Within PBE, the cubic PdSe2 (110) surface (thickness t = 6.6 Å) is found to have a nearest-neighbor distance averaged over all atoms of 2.432 Å, a distance between the top and bottom atomic planes of the slab of 6.386 Å and a shortest nearest-neighbor distance of 2.374 Å.
Within r2SCAN+SOC, CuSn4 [No. 68] (remark: doubtful: it includes the strain energy of another functional's geometry) is found to have a ΔHf of 0.14 eV/atom.